the aqueous cleavage of the Si-O bond of Si(OH)3-OSi(OH)F2 (a cluster model of SiO2) by HF2⁻, 3 further explicit waters, etchant at 1 mol/L, associative path by LC-ωPBE-D3(BJ)/SMD//B3LYP-D4 (remark: this method missed its lab check) => reactant-complex free energy at 25 °C, referenced to the free reactants -4.5 kJ mol⁻¹
aqueous-phase hydrolysis of the Si-O linkage by H3O⁺ in the Si(CH3)F2-OSiH3 cluster representing a low-κ organosilicate dielectric, associative pathway, 3 additional explicit waters, etchant concentration 1 mol/L by DLPNO-CCSD(T)/CBS//B3LYP-D4 plus ωB97M-V/SMD solvation (remark: this method missed its lab check; probably too high, as the hydronium must stay beside the bond) => reactant-complex free energy at 25 °C, referenced to the free reactants 41.4 kJ mol⁻¹, ΔG of the first intermediate (adduct) vs. separated reactants at 25 °C 89.8 kJ mol⁻¹, Gibbs free energy change from the isolated reactants to the second transition state (hydrogen transfer) at 25 °C 105.8 kJ mol⁻¹, relative Gibbs energy of the adduct INT2 (25 °C, separated reactants as zero) 94.4 kJ mol⁻¹, free energy of the product complex with respect to the isolated reactants at 25 °C 62.8 kJ mol⁻¹